formula & space group & theory & remark & energy of mixing from GeS2 and GeO2 in the P63mc structure [meV/atom] \\
\hline
Ge4S7O & Cm & DFT (LDA) & doubtful: it includes the strain energy of another functional's geometry & 66.12 \\
GeSO & Cm & DFT (LDA) & doubtful: it includes the strain energy of another functional's geometry & 99.07 \\